A C atom (bonded to 3 H and C; one of 2 alike) of intact adsorbed iPrOH on (100)-oriented Si0.5Ge0.5 with a bare surface (tilted dimers, p(2×2) superstructure) (0.82 nm⁻² coverage) was studied in PBEsol ΔSCF on r²SCAN+rVV10 geometries (remark: not checked against measurements; one random arrangement of the alloy), where its carbon 1s binding-energy shift relative to gas-phase (CH3)2CHOH C bonded to 3 H and C, averaged over 2 such atoms equals -0.61 eV.
Within HSE06 ΔSCF, a C atom (bonded to 1 H at 1.08 Å and 2 C at 1.27 to 1.52 Å; 1.1 Å from the defect's centre; 0.3 Å into the 4H-SiC from the interface at the Si face (0001) of 4H-SiC) at a regular C-C bond with added O (charge +2; 0.9 Å into the 4H-SiC from the interface at the Si face (0001) of 4H-SiC) in a stack of SiO2/4H-SiC (polar faces, model 4) (remark: atoms' shifts narrowly missed their lab check; one small model of the interface; atoms move off their sites; the passivant doesn't stay bonded at the defect; a bond of the stack has broken; the named bond stays whole, and another breaks) is found to have a C 1s binding energy shift with respect to the same atom without the defect of 2.20 eV.
A C atom (in C6H17HfN2O; bonded to 3 H and N; 3.1 Å above the adsorbate-free surface's top heavy atom) of the adsorbed product of the step O-Hf(NEtMe)3* + H2O → O-Hf(NEtMe)2(OH)* + HNEtMe (earlier: Hf(NEtMe)4 binds at O-H and loses NEtMe as HNEtMe) on (101) surface of α-cristobalite SiO2 with a single-silanol density of 4.9 nm⁻² (0.61 nm⁻² coverage) was studied in HSE06 ΔSCF on r²SCAN+rVV10 geometries (remark: not checked against measurements; the product may have lower forms), where its core-level C 1s binding-energy shift relative to C bonded to 3 H and N in gaseous Hf(NEtMe)4, a mean over 4 such atoms equals 0.28 eV.
Within HSE06 ΔSCF on r²SCAN+rVV10 geometries, a C atom (in C4H10Al; bonded to 2 H, C and Al; C-C 1.54 Å, C-Al 2.07 Å) of reacted AlEt3 (split into C4H10Al (on O) and C2H5 (on Zn)) on hydroxylated wurtzite ZnO(0001), with 5.6 bridging OH per nm² (coverage 0.92 per nm²) (remark: not checked against measurements; the slab has an unscreened polarization field; other products may be lower) is found to have a C 1s core-level shift vs. C bonded to 2 H, C and Al in gas-phase Al(C2H5)3 of -2.24 eV.
Within HSE06 ΔSCF on r²SCAN+rVV10 geometries, a C atom (bonded to 3 F and C) of intact adsorbed CF3COOH on bare (100)-oriented germanium surface with asymmetric dimers in a primitive (2×2) pattern (0.78 nm⁻² coverage) (remark: not checked against measurements; less sure, as electrons probably drifted into a level that the hole pulls down) is found to have a C 1s core-level shift (CLS) from the line of C with bonds to 3 F and to C in gas-phase CF3COOH of -2.98 eV.
Within r²SCAN ΔSCF on r²SCAN+rVV10 geometries, a C atom (bonded to 3 H and Al) of intact adsorbed AlMe2Cl on structurally distorted (100)-oriented cubic TaN with a bare surface (0.65 nm⁻² coverage) (remark: not checked against measurements; the thin slab distorts; the surface is metastable, as it has a lower form; the slab is probably too thin, so it may be 0.4 eV off; the hole is probably overscreened in this small cell) is found to have a ΔBE(C 1s) vs. C bonded to 3 H and Al in AlMe2Cl(g) (adsorbate-free surface work function added) of -2.00 eV and a final-state (screening) part of the C 1s shift (relative to C bonded to 3 H and Al in gaseous AlMe2Cl, after adding the adsorbate-free surface's work function) of -1.55 eV.
Within r²SCAN ΔSCF on r²SCAN+rVV10 geometries, a C atom (in CH3; bonded to 3 H, and to 3 Ta of the surface) of reacted AlMe3 (split into C2H5Al (on Ta), H (on Ta) and CH3 (on Ta)) on clean Ta(110) surface (0.81 nm⁻² coverage) (remark: not checked against measurements; other products may be lower) is found to have a vacuum-referenced C 1s BE shift (adsorbate-free substrate's work function added) from the vapor-phase AlMe3 value for C with bonds to 3 H and Al of -0.46 eV, an initial-state part of the C 1s shift (relative to C bonded to 3 H and Al in gaseous AlMe3, after adding the adsorbate-free surface's work function) of 2.73 eV and a final-state (screening) part of the C 1s shift (relative to C bonded to 3 H and Al in gaseous AlMe3, after adding the adsorbate-free surface's work function) of -3.19 eV.
A C atom (bonded to H, N and C; one of 2 alike) of intact adsorbed pyridine on bare a-Al2O3 surface (0.90 nm⁻² coverage) was studied in r²SCAN ΔSCF on r²SCAN+rVV10 geometries (remark: not checked against measurements; one small patch, and a learned potential made the glass; a bond of the surface opens), where its ΔE_B(C 1s) vs. C bonded to H, N and C in gas-phase pyridine equals 1.39 eV, its initial-state part of the C 1s shift (relative to C bonded to H, N and C in gaseous pyridine) equals 2.41 eV and its final-state (screening) part of the C 1s shift (relative to C bonded to H, N and C in gaseous pyridine) equals -1.02 eV.
Within PBEsol ΔSCF on r²SCAN geometries, a carbon–oxygen defect pair (C_i–O_i) in 4H-SiC in #186 (4H polytype, charge -2, on the C site with 4 Si at 1.88 to 1.90 Å, atom: C with 1 O at 1.44 Å, 1 C at 1.47 Å and 2 Si at 1.74 to 1.88 Å, part of the defect) (remark: such values missed their lab check) is found to have a C 1s core-level binding energy shift relative to the average over C sites in the perfect crystal of 0.01 eV.
A C atom (bonded to 3 H and N; one of 10 alike) of intact adsorbed Ta(NMe2)5 on bare a-InGaZnO4 surface (0.86 nm⁻² coverage) was studied in HSE06 ΔSCF on r²SCAN+rVV10 geometries (remark: not checked against measurements; one small patch, and a learned potential made the glass; partly dissociated, with a bond stretched by over 18%; at best metastable, as a reacted form is lower; a bond of the surface opens), where its C 1s BE shift, ref. C bonded to 3 H and N in gaseous Ta(NMe2)5 equals 0.55 eV.
Within HSE06 ΔSCF on r²SCAN+rVV10 geometries, a C atom (bonded to 3 H and N; one of 8 alike) of intact adsorbed Ti(NMe2)4 on Si(100)-(2×1), with one F on each dimer atom (coverage 0.85 per nm²) (remark: not checked against measurements; partly dissociated, with a bond stretched by over 18%; at best metastable, as a reacted form is lower) is found to have a core-level C 1s binding-energy shift relative to C bonded to 3 H and N in gaseous Ti(NMe2)4, a mean over 8 such atoms of 0.94 eV.
Within PBEsol ΔSCF on r²SCAN+rVV10 geometries, a C atom (in C7H11HfN; bonded to 3 H and N; one of 2 alike) of the adsorbed product of the step O-H* + O-Hf(C5H5)(NMe2)2* → (O)2Hf(C5H5)(NMe2)* + HNMe2 (earlier: HfCp(NMe2)3 binds at O-H and loses NMe2 as HNMe2) on hydroxylated (0001) surface of hexagonal La2O3 with 10.0 OH groups per nm² (0.83 nm⁻² coverage) (remark: not checked against measurements; one of several forms of this termination; the surface is metastable, as it has a lower form; the product may have lower forms; a little less sure, as it converged slowly) is found to have a C 1s BE shift with respect to C attached to 3 H and one N in the free CpHf(NMe2)3 molecule of -0.99 eV.
A C atom (in C7H9Ru; bonded to 3 C and Ru) of the adsorbed product of the step Ru(EtCp)2 → Ru(EtCp)* + EtCp* on clean Ru(0001) surface (0.99 nm⁻² coverage) was studied in PBEsol ΔSCF on r²SCAN+rVV10 geometries (remark: not checked against measurements; the product may have lower forms), where its core-level C 1s binding-energy shift (relative to C bonded to 3 C and Ru in gaseous Ru(EtCp)2, after adding the adsorbate-free surface's work function) equals -0.29 eV.
A C atom (bonded to H, 2 C and Zr; one of 5 alike) of intact adsorbed ZrCp(NMe2)3 on fluorinated m-HfO2(-111) slab with 18.3 F atoms per nm² of surface (0.76 nm⁻² coverage) was studied in r²SCAN ΔSCF on r²SCAN+rVV10 geometries (remark: not checked against measurements; the surface is metastable, as it has a lower form; partly dissociated, with a bond stretched by over 18%; a bond of the surface opens), where its C 1s BE shift referenced to C bonded to H, 2 C and Zr in gas-phase ZrCp(NMe2)3 equals 1.28 eV, its initial-state part of the C 1s shift (relative to C bonded to H, 2 C and Zr in gaseous ZrCp(NMe2)3) equals 2.02 eV and its final-state (screening) part of the C 1s shift (relative to C bonded to H, 2 C and Zr in gaseous ZrCp(NMe2)3) equals -0.74 eV.
A C atom (bonded to H and 2 C, and to 3 W of the surface) of intact adsorbed ZrCp(NMe2)3 on clean W(110) surface (0.88 nm⁻² coverage) was studied in RPBE ΔSCF on r²SCAN+rVV10 geometries (remark: not checked against measurements; partly dissociated, with a bond stretched by over 18%), where its core-level C 1s binding-energy shift (relative to C bonded to H, 2 C and Zr in gaseous ZrCp(NMe2)3, after adding the adsorbate-free surface's work function) equals -0.33 eV.
Within RPBE ΔSCF on r²SCAN+rVV10 geometries, a C atom (in C4H10AlO; bonded to 3 H and Al) of the adsorbed product of the step AlMe2(OiPr) → AlMe(OiPr)* + Me* on clean Ir(111) surface (0.98 nm⁻² coverage) (remark: not checked against measurements; the product may have lower forms) is found to have a ΔBE (C 1s, adsorbate-free surface WF added) vs. C bonded to 3 H and Al in the gas-phase DMAI monomer, AlMe2(OiPr) of -1.05 eV.